First-principles data

* the reaction Ru(Me-amd)(CO)* → Ru(CO)* + Me-amd* on Ru(0001), Me-amd: N,N'-dimethylacetamidinate: r2SCAN+rVV10//rev-vdW-DF2 (remark: the same calculation in rev-vdW-DF2 missed its lab check) activation barrier from the adsorbed reactant 0.50 eV
* amorphous Si3N4 surface with 4.3 NH2 nm⁻² and 4.3 NH nm⁻², reaction Mo(CO)6 → MoC6O6(NH2)* (in which the surface's Si-N bond parts, with what it took from the surface in brackets) at a full inhibitor layer of pivalic acid (bound by tBuCOOH + NH2* → C5H9O2* + NH3; 3.4 per nm²), less one molecule per cell,, at a gas pressure of 10 Pa, in a 1.16 nm² simulation cell: transition-state theory on HSE06-D3(BJ)//r2SCAN+rVV10 (remark: not checked against measurements; its edge-sharing tetrahedra may be unusually reactive; one patch of a glass that a learned potential made; the product can fall back, so it assumes a further step that takes 1 s; the slab has a lower form; with estimated vibrations) log10 of the net rate per site in s⁻¹, ignoring competing reactions (150 °C) -23.6, log10 of the net rate per site in s⁻¹, ignoring competing reactions (250 °C) -19.4, log10 of the net rate per site in s⁻¹, ignoring competing reactions (350 °C) -18.1
* N loss from CH2N* to give CH2* and N* on N/Ti-terminated TiN(100): optB88-vdW//rev-vdW-DF2 (remark: not checked against measurements) reaction energy (each species adsorbed separately) 2.06 eV
* InGaZnO4 (amorphous, low density, 4.75 g/cm³), O atom (bonded to 2 In and 1 Ga; 3.32 Å from the defect) at interstitial H (charge -1; as H on metal; nearest metals Zn at 1.7 Å, In at 1.9 Å, In at 3.4 Å, Zn at 3.5 Å and Ga at 3.5 Å): LAK on r2SCAN geometries (remark: such values missed their lab check; a learned potential made the glass; usually not the lowest form at this charge; includes a lasting rearrangement of the glass) quadrupole coupling C_Q of ¹⁷O -4.95 MHz
* 0.25 ML O(fcc)/Ir(111)-(2×2), C atom (in C3H5O; bonded to 3 H and C) of reacted EtCOOH (split into C3H5O (on Ir and O) and OH (on Ir)), adsorption density 0.98 nm⁻²: r2SCAN+rVV10 (remark: other products may be lower) bond length C-H 1.09 Å, bond length C-C 1.52 Å, height above the adsorbate-free surface's top heavy atom 3.5 Å
* amorphous In-Ga-Zn oxide (In:Ga:Zn = 10:1:1), O atom (bonded to 4 In; 2.78 Å from the defect) at an O vacancy (charge 0; the missing O was bonded to 3 In; nearest metals In at 1.9 Å, In at 2.0 Å, In at 2.3 Å, In at 3.5 Å and In at 3.8 Å): DFT-r2SCAN (remark: not checked against measurements; a learned potential made the glass; it may ionize in a larger cell; with the core hole its sign may differ) initial-state O 1s binding-energy shift (relative to its element's mean in the defect-free film) 0.20 eV, initial-state O 1s binding-energy shift (relative to the same atom without the defect) 0.29 eV
* amorphous oxide of In and Ga in the atomic ratio 3:1, O atom (bonded to 2 In and 1 Ga at 1.93 to 2.14 Å), quenched structure 4, no defects: HSE06 on r2SCAN geometries (remark: such values missed their lab check; a learned potential made the glass) quadrupole coupling C_Q of ¹⁷O 6.07 MHz
* amorphous In-Ga-Zn oxide (In:Ga:Zn = 4:1:1), In atom (bonded to 5 O and 1 H; to 5 O without the defect; 2.12 Å from the defect) at interstitial H (charge -1; as H on metal; nearest metals In at 1.8 Å, In at 2.1 Å, Zn at 2.2 Å, Zn at 2.8 Å and Ga at 3.0 Å): DFT-r2SCAN (remark: such values missed their lab check, which had only other elements; a learned potential made the glass; the structure isn't a minimum in HSE06; usually not the lowest form at this charge) quadrupole coupling C_Q of ¹¹⁵In -236 MHz, field-gradient asymmetry η 0.55
* α-quartz SiO2 [P3221], B on Si's site, charge 0, spin 1/2, about C1 symmetry, nucleus: Si with 4 O at 1.61 to 1.62 Å, 4.18 Å from the atom with the most spin: r2SCAN on HSE06 geometries (remark: the isotropic part lacks core polarization) isotropic ²⁹Si hyperfine coupling a 1.36 MHz, axial ²⁹Si hyperfine coupling b (A∥ = a + 2b) -0.17 MHz
* single Ru adatom on Mo(110) with Ta in a quarter of its top layer: transition-state theory on r2SCAN+rVV10 (remark: not checked against measurements; the added element's arrangement is assumed) rate per path of hopping in the easiest direction (25 °C) 0.0035 s⁻¹, rate per path of hopping in the easiest direction (100 °C) 3.2 s⁻¹, rate per path of hopping in the easiest direction (250 °C) 7600 s⁻¹, rate per path of hopping in the easiest direction (400 °C) 560000 s⁻¹
* 180° domain wall on the (010) plane of Pca2_1 HfO2, wall model: tetragonal pattern reversed, polar layers in register (local Pbca symmetry), ε_biaxial = -3% across the polar axis: r2SCAN+rVV10 mean bond length of Hf (inside a domain) 2.117 Å, mean bond length of Hf (at the wall) 2.116 Å, mean bond length of Hf (at the moving wall's transition state) 2.104 Å
* CNH2* → NH2* + C* on Al-terminated Al3Ti(110): rev-vdW-DF2 (remark: not checked against measurements) reaction energy (each species adsorbed separately) -0.58 eV
* CsCl-type RuAl Σ3 (111)[1-10] symmetric tilt boundary with Cu replacing Al, GB solute coverage = 1.62 atoms nm⁻²: r2SCAN + Landauer transport (remark: this method missed its lab check on pure metals' clean boundaries; may not be converged) specific resistance added to the clean boundary's -0.12 fΩ m², specific resistance 1.39 fΩ m², mean electron reflection probability 65.8 %, Landauer conductance per area 0.4747 ×10¹⁵ S/m²
* *SiClF2 → *SiF2 + *Cl on the Co/Si-terminated CoSi2(110) facet: harmonic transition-state theory on rev-vdW-DF2 (remark: this method missed its lab check on barriers; the saddle has no imaginary mode on a rigid slab) log10 of the forward rate constant in s⁻¹ (200 °C) 11.1, log10 of the forward rate constant in s⁻¹ (300 °C) 11.4, log10 of the forward rate constant in s⁻¹ (400 °C) 11.6, log10 of the backward rate constant in s⁻¹ (300 °C, per site at unit coverages) 12.0
* niobium (Nb) [Im-3m], Cd on a lattice site (Cd(Nb)): RPBE + defect scattering theory residual resistivity in the dilute limit 4.44 μΩ cm per at.%
* Al(CH3CH(CH3)O)(C2H5)2 bound to the Al termination of γ-TiAl(110): detailed balance with unit sticking on r2SCAN+rVV10//rev-vdW-DF2 (remark: the same calculation in rev-vdW-DF2 missed its lab check on binding energies; some starts fell apart, so it may be short-lived; the slab's lower magnetic state isn't used) log10 of the desorption rate constant in s⁻¹ (200 °C) -3.8, log10 of the desorption rate constant in s⁻¹ (300 °C) 0.3, log10 of the desorption rate constant in s⁻¹ (400 °C) 3.1